DFT results

According to HSE06 ΔSCF on r2SCAN+rVV10 geometries, a surface Zr atom (bonded to 6 O, and to C of the adsorbate; 1.4 Å below the adsorbate-free surface's top heavy atom) beside intact adsorbed GaMe3 on clean m-ZrO2(-111) (coverage = 0.75/nm2) (remark: its lab check passed, but had no case like this; its calibration, in a metal, may not carry over; less sure for a transition metal in a compound) has a Zr 3d5/2 binding energy (referenced to the vacuum level of the adsorbate-free surface, calibrated to one measured line) of 186.98 eV.